DFT results

Task: estimate the PBE0 result for BAlN2 (P3m1, No. 156).
Answer: computed energy band gap 6.26 eV

Task: estimate the HSE06@PBE result for WMoO6 (Imma, No. 74).
Answer: computed energy band gap 1.83 eV

Task: estimate the rev-vdW-DF2 result for CoCu (Cmmm, No. 65).
Answer: computed energy band gap 0.00 eV

Task: estimate the HSE06@PBE result for alpha-quartz SiO2 (P3_221, No. 154) (+3.6% biaxial strain parallel to (0001)).
Answer: computed energy band gap 7.45 eV
In the lab, unstrained SiO2 (quartz, P3121) shows a band gap of 9.0 eV (approximate).

Task: estimate the DFT-r2SCAN result for ZrNi6Si6 (P6/mmm) (+0.75% uniaxial strain along [0001]).
Answer: computed energy band gap 0.00 eV

Task: estimate the LDA (VWN) result for ellisite (Tl3AsS3) (R3m).
Answer: computed energy band gap 0.97 eV

Task: estimate the PBE+D3 result for Cd2MgZnS4 (P222_1, No. 17).
Answer: computed energy band gap 1.96 eV

Q: What does HSE06@PBE give for In2GaP3 (Imm2) (-1.6% uniaxial strain along [010])?
A: The computed energy band gap is 1.63 eV.

Q: What does DFT-PBEsol give for InGa3O6 (Cm, No. 8)?
A: The computed energy band gap is 1.82 eV.
Experimentally, (In0.25Ga0.75)2O3 (alloy) has a band gap of 4.55 eV (PLD film).

Q: What does PBE0@PBE give for MgZnSi2N4 (P2_1, No. 4)?
A: The computed energy band gap is 5.88 eV.

Q: What does GW (G0W0@PBE) give for Mo2SSe3 (P3m1, No. 156)?
A: The computed energy band gap is 0.95 eV.

Task: estimate the DFT-r2SCAN result for CdAl2HfO6 (P-3m1) (+3% biaxial strain in the (0001) plane).
Answer: computed energy band gap 2.33 eV

Q: What does HSE03 give for CeGeO4 (C2/c, No. 15) (using the CeHfO4 cell parameters)?
A: The computed energy band gap is 2.59 eV.

Task: estimate the GW (G0W0@PBE) result for HfSSe (P3m1, No. 156) (+4.5% [0001] uniaxial strain).
Answer: computed energy band gap 1.28 eV

Q: What does DFT-PBEsol give for AuCu5Sn6 (C2/m) (+1.5% uniaxial strain along [100], other dimensions held)?
A: The computed energy band gap is 0.00 eV.

Task: estimate the HSE06@PBE result for PbClBr (P4/nmm, No. 129).
Answer: computed energy band gap 3.68 eV